cesium copper chloride (CsCuCl2) in Cmcm, orthorhombic
functional: PBEsol
calculated bandgap: 2.10 eV

yttrium orthoaluminate in Pm-3m, cubic, lattice fixed to that of LaAlO3
functional: PBE
Hill-averaged shear modulus GH: 107.8 GPa
Young's modulus (Voigt–Reuss–Hill average): 258.1 GPa
C11: 260.6 GPa
C12: 82.92 GPa
C44: 122.7 GPa